trigonal InGa₃Te₄ in No. 156, +2% axial strain along [11̄00] at fixed cross-section
functional: HSE06@PBE
calculated energy gap: 0.6 eV

cubic zinc gallium sulfide (ZnGa₂S₄) in No. 227
functional: hybrid DFT (HSE06)
calculated energy gap: 2.3 eV

Hf₄P₂TeSe₃Cl₂, freestanding sheet
functional: DFT-PBEsol
calculated energy gap: 0.2 eV

tetragonal Li₅AgO₂S in No. 123, uniaxial [100] strain of -0.75%
functional: PBE0@PBE
calculated energy gap: 4.3 eV

monoclinic InGaAl₂N₄ in No. 6
functional: HSE06@PBE
calculated energy gap: 2.7 eV

Pt3NiAl4 in R3, -0.5% biaxial strain in the (0001) plane
functional: DFT-PBE
calculated energy gap: 0.0 eV

niobium(IV) sulfide (NbS₂), freestanding sheet, ε_biax = -3% in plane
functional: GFN1-xTB (tight binding)
calculated energy gap: 0.0 eV

cubic ScGd in No. 221
functional: DFT-PBEsol
remark: not the ground state
calculated energy gap: 0.0 eV